DFT results

At the PBEsol level, CuSb2Sn (No. 65) shows a bulk modulus of 68 GPa.
At the PBEsol level, CaF6Pd (No. 225) shows a bulk modulus of 59 GPa.